r2SCAN+rVV10 run on otherwise clean Ge(001)-2×1, strained by +1.5% in its plane, reaction SiH2Cl* → SiH2* + Cl* (decomposition of an adsorbed fragment; the group's Cl moves to a surface Ge atom that is three or more bonds from its site, and its Si atom bonds to a surface Ge atom that is two bonds from its site) at the two atoms of one dimer (Ge-SiH2Cl and Ge-Cl), 2.64 nm² cell finished: transition-state interatomic distance of the Cl–Ge bond made in the reaction = 2.41 Å, transition-state interatomic distance of the Si–Ge bond made in the reaction = 2.91 Å, d(Si–Cl) at the TS (bond cleaved) = 2.66 Å, lower bound on the imaginary mode frequency at the first-order saddle point = 198 cm^-1